Simulation summary

compound	system	functional	remark	result
δ-Ni2Si(010) / 4 atomic planes of hcp Ru(0001) / δ-Ni2Si(010) junction	written from the bottom layer up, lattice-matched with 2:11:2 surface cells, strains up to 2.3%, close-packed rows misoriented by 1° at the lower interface and 1° at the upper	PBEsol + Landauer transport	the same calculation in r2SCAN missed its lab check on sharp joins of pure metals; an idealized interface	specific resistance 2.26 fΩ m²; mean electron reflection probability 60.0 %; Landauer conductance per area 0.2660 ×10¹⁵ S/m²
fcc Ir(111) / Mo-terminated A15 Mo3Al(001) junction	lower crystal first, 15:4 ratio of surface cells, max. strain 1.5%, 14° between close-packed directions of adjacent crystals	r2SCAN + Landauer transport	this method missed its lab check on sharp joins of pure metals; an idealized interface	specific resistance 1.89 fΩ m²; mean electron reflection probability (incident from the lower Ir) 82.6 %; mean electron reflection probability (incident from the upper Mo3Al) 40.8 %; Landauer conductance per area 0.3269 ×10¹⁵ S/m²
the asymmetric 33.6° grain boundary (-2 -13 5)/(-3 -3 2) (Σ33) in CsCl-type NiAl	-	PBEsol + Landauer transport	the same calculation in r2SCAN missed its lab check on pure metals' clean boundaries	specific resistance 0.880 fΩ m²; mean electron reflection probability (incident from the (-2 -13 5) grain) 46.5 %; mean electron reflection probability (incident from the (-3 -3 2) grain) 49.3 %; Landauer conductance per area 0.5442 ×10¹⁵ S/m²
fcc Cu(111) / Pnma Ru2Si(010) junction	lower crystal first, 20:3 ratio of surface cells, max. strain 1.8%, 2° between close-packed directions of adjacent crystals	r2SCAN + Landauer transport	this method missed its lab check on sharp joins of pure metals; an idealized interface	specific resistance 1.19 fΩ m²; mean electron reflection probability (incident from the lower Cu) 60.7 %; mean electron reflection probability (incident from the upper Ru2Si) 43.4 %; Landauer conductance per area 0.4382 ×10¹⁵ S/m²
C11b MoSi₂(110)/C11b MoSi₂(110) interface containing 7.1 × 10¹⁴ Cl atoms/cm²	bottom-to-top order, close-packed directions parallel	LAK + Landauer transport	the same calculation in r2SCAN missed its lab check on sharp joins of pure metals; an idealized interface; sensitive to the cell, as the crystal has few channels	specific resistance 32.5 fΩ m²; mean electron reflection probability 77.2 %; Landauer conductance per area 0.02375 ×10¹⁵ S/m²
the Σ59 (553)[1-10] symmetric tilt grain boundary in fcc Rh	-	r2SCAN + Landauer transport	this method missed its lab check	specific resistance 0.376 fΩ m²; mean electron reflection probability 45.7 %; Landauer conductance per area 1.217 ×10¹⁵ S/m²
the fcc Rh(111) / CsCl-type IrAl(110) junction	listed from the bottom up, matched at 10:5 surface cells, strained by up to 2.7%, close-packed rows parallel	r2SCAN + Landauer transport	this method missed its lab check on sharp joins of pure metals; an idealized interface; it has moments that may be an artifact	specific resistance 4.70 fΩ m²; mean electron reflection probability (incident from the lower Rh) 93.1 %; mean electron reflection probability (incident from the upper IrAl) 51.1 %; Landauer conductance per area 0.1534 ×10¹⁵ S/m²
Σ11 (441)/(-2-25)[1-10] asymmetric tilt grain boundary in fcc Ag	-	PBEsol + Landauer transport	the same calculation in r2SCAN missed its lab check; a lower structure may exist; may depend on the cell's size	specific resistance 0.177 fΩ m²; mean electron reflection probability (incident from the (441) grain) 14.9 %; mean electron reflection probability (incident from the (-2-25) grain) 12.1 %; Landauer conductance per area 0.7630 ×10¹⁵ S/m²
asymmetric 43.2° grain boundary (5 -8 4)/(-10 -2 1) (Σ35) in L12 Al3Li	-	r2SCAN + Landauer transport	this method missed its lab check on pure metals' clean boundaries; a form of nearly equal energy has another resistance	specific resistance 0.856 fΩ m²; mean electron reflection probability 43.8 %; Landauer conductance per area 0.5125 ×10¹⁵ S/m²
Σ21 (541)[-111] symmetric tilt grain boundary in fcc Ir	-	PBEsol + Landauer transport	the same calculation in r2SCAN missed its lab check	specific resistance 0.434 fΩ m²; mean electron reflection probability 46.9 %; Landauer conductance per area 1.079 ×10¹⁵ S/m²
fcc Cu(001) / Al-terminated CsCl-type NiAl(001) junction	lower crystal first, 5:4 ratio of surface cells, max. strain 0.7%, 27° between close-packed directions of adjacent crystals	LAK + Landauer transport	the same calculation in r2SCAN missed its lab check on sharp joins of pure metals; an idealized interface	specific resistance 0.640 fΩ m²; mean electron reflection probability (incident from the lower Cu) 43.1 %; mean electron reflection probability (incident from the upper NiAl) 36.8 %; Landauer conductance per area 0.6240 ×10¹⁵ S/m²
Σ43 (335)[1-10] symmetric tilt grain boundary in rock-salt HfN	-	r2SCAN + Landauer transport	this method missed its lab check on pure metals' clean boundaries; may not be converged	specific resistance 2.57 fΩ m²; mean electron reflection probability 75.0 %; Landauer conductance per area 0.2918 ×10¹⁵ S/m²
[010]-tilt symmetric (102) grain boundary in WSi₂ (C11b structure)	-	r2SCAN + Landauer transport	this method missed its lab check on pure metals' clean boundaries; a lower structure may exist; sensitive to the cell, as the crystal has few channels; may not be converged	specific resistance 9.64 fΩ m²; mean electron reflection probability 59.9 %; Landauer conductance per area 0.06216 ×10¹⁵ S/m²
fcc Au(111) / fcc Cu(111) interface	lower crystal first, 3:4 ratio of surface cells, max. strain 0.1%, 30° between close-packed directions of adjacent crystals	LAK + Landauer transport	the same calculation in r2SCAN missed its lab check; an idealized interface	specific resistance 0.279 fΩ m²; mean electron reflection probability (incident from the lower Au) 10.5 %; mean electron reflection probability (incident from the upper Cu) 31.8 %; Landauer conductance per area 0.7593 ×10¹⁵ S/m²
CoSi/O/CoSi stack ((001)-oriented B20 leads, 15.6 O atoms/nm²)	bottom-to-top order, close-packed directions parallel	PBEsol + Landauer transport	the same calculation in r2SCAN missed its lab check on sharp joins of pure metals; an idealized interface; sensitive to the cell, as the crystal has few channels; may not be converged; its magnetic state is unsure; a lower structure may exist	specific resistance 108 fΩ m²; mean electron reflection probability 89.0 %; Landauer conductance per area 0.008222 ×10¹⁵ S/m²
fcc Cu(111)/NaCl-type HfN(001) (4 atomic layers)/fcc Cu(111) stack	bottom to top, 15:8:15 surface-cell matching, strain up to 1.8%, close-packed rows parallel, leads aligned	LAK + Landauer transport	the same calculation in r2SCAN missed its lab check on sharp joins of pure metals; an idealized interface	specific resistance 3.44 fΩ m²; mean electron reflection probability 79.4 %; Landauer conductance per area 0.2310 ×10¹⁵ S/m²
O at 6.7 atoms per nm² sandwiched by CsCl-type RuSi(110) on either side	bottom-to-top order, close-packed directions parallel	LAK + Landauer transport	the same calculation in r2SCAN missed its lab check on sharp joins of pure metals; an idealized interface; a lower structure may exist	specific resistance 7.84 fΩ m²; mean electron reflection probability 77.2 %; Landauer conductance per area 0.09846 ×10¹⁵ S/m²
Σ55 (9-52)[11-2] symmetric tilt grain boundary in bcc W	-	LAK + Landauer transport	the same calculation in r2SCAN missed its lab check	specific resistance 1.86 fΩ m²; mean electron reflection probability 57.7 %; Landauer conductance per area 0.3111 ×10¹⁵ S/m²
Σ9 (111)/(-1-15)[1-10] asymmetric tilt grain boundary in rock-salt TiN	-	LAK + Landauer transport	the same calculation in r2SCAN missed its lab check on pure metals' clean boundaries; a lower structure may exist	specific resistance 1.73 fΩ m²; mean electron reflection probability (incident from the (111) grain) 70.1 %; mean electron reflection probability (incident from the (-1-15) grain) 66.7 %; Landauer conductance per area 0.3946 ×10¹⁵ S/m²
12.7° [110] (6̄ 6 7)/(7̄ 7 5) asymmetric tilt grain boundary in CsCl-type RuAl	-	LAK + Landauer transport	the same calculation in r2SCAN missed its lab check on pure metals' clean boundaries; a form of nearly equal energy has another resistance; may not be converged	specific resistance 0.733 fΩ m²; mean electron reflection probability (incident from the (-6 6 7) grain) 50.4 %; mean electron reflection probability (incident from the (-7 7 5) grain) 50.3 %; Landauer conductance per area 0.6866 ×10¹⁵ S/m²
Σ37 (610)[001] symmetric tilt grain boundary in fcc Cu	-	LAK + Landauer transport	the same calculation in r2SCAN missed its lab check	specific resistance 0.0967 fΩ m²; mean electron reflection probability 9.78 %; Landauer conductance per area 1.012 ×10¹⁵ S/m²
fcc Cu(001) / bcc W(001) junction	lower crystal first, 8:5 ratio of surface cells, max. strain 0.5%, 18° between close-packed directions of adjacent crystals	r2SCAN + Landauer transport	this method missed its lab check; an idealized interface; it has moments that may be an artifact	specific resistance 1.30 fΩ m²; mean electron reflection probability (incident from the lower Cu) 61.1 %; mean electron reflection probability (incident from the upper W) 51.3 %; Landauer conductance per area 0.4328 ×10¹⁵ S/m²
(30-34) twin boundary in WC-type WC	-	PBEsol + Landauer transport	the same calculation in r2SCAN missed its lab check on pure metals' clean boundaries; a lower structure may exist	specific resistance 5.90 fΩ m²; mean electron reflection probability 63.7 %; Landauer conductance per area 0.1081 ×10¹⁵ S/m²
bcc W(110) / Al-terminated θ-CuAl2(110) junction	lower crystal first, 11:4 ratio of surface cells, max. strain 2.3%, 13° between close-packed directions of adjacent crystals	PBEsol + Landauer transport	the same calculation in r2SCAN missed its lab check on sharp joins of pure metals; an idealized interface; may not be converged; a lower structure may exist	specific resistance 2.74 fΩ m²; mean electron reflection probability (incident from the lower W) 69.9 %; mean electron reflection probability (incident from the upper CuAl2) 71.2 %; Landauer conductance per area 0.2579 ×10¹⁵ S/m²